Simulation summary

| Compound | Space group | Case | Functional | Remark | E_f [eV] |
|---|---|---|---|---|---|
| Si₇CGe₆ | R3, rhombohedral | neutral O interstitial (Oᵢ), 28-atom supercell, referenced to the pure elements | WC | doubtful: it includes the strain energy of another functional's geometry | -2.0 |